Computed values

Hf4ZrN4 [I4/m]
functional: SevenNet-l3i5 (machine-learned potential)
formation energy: -1.61 eV/atom

Ni₃Sn [I4/mmm, no. 139], -3% biaxial (110) strain at constant perpendicular cell length
functional: WC
density of states within about 0.2 eV of the Fermi level: 0.580 states/eV per atom
mean Fermi velocity: 4.362 10⁵ m/s

InGaAlBAs₃N [P1, no. 1]
functional: r2SCAN
remark: doubtful
static dielectric constant: 16.1

BaYAgSTeSe [Cmc2₁, no. 36]
functional: r2SCAN
longitudinal speed of sound in a polycrystal: 3.807 km/s
transverse speed of sound in a polycrystal: 2.174 km/s
elastic Debye temperature: 237.2 K

YAlN₂ [P3m1, no. 156], -1.5% strain applied along the [11̄00] axis
functional: r2SCAN
lattice constant a: 3.429 Å
lattice constant c: 5.510 Å
density: 4.218 g/cm³
mean distance to the nearest neighbour: 1.970 Å
shortest distance from Al to its first shell of neighbours: 1.851 Å
longest distance from Al to its first shell of neighbours: 2.063 Å

CuAuZnGeTe4 [I-4]
functional: PBEsol+D3(BJ)
density of states within about 0.2 eV of the Fermi level: 0.108 states/eV per atom

YbHgSn [P6₃mc, no. 186], (0001) plane strained biaxially by +2%
functional: r2SCAN
remark: doubtful: two programs disagree under PBEsol
lattice constant a: 4.920 Å
lattice constant c: 7.550 Å
strain normal to the (0001) plane: -1.455 %

Ru4Al3Sn [Pmmm]
functional: LDA+SOC
density of states within about 0.2 eV of the Fermi level: 0.728 states/eV per atom